Computed values

compound; space group; case; method; N(E) within ~0.4 eV of EF [states/eV per atom]
Y3Ag2Al7; C2/m; Sn_Al (6-fold site), 1 in every 21 substituted; DFT-LDA; 0.348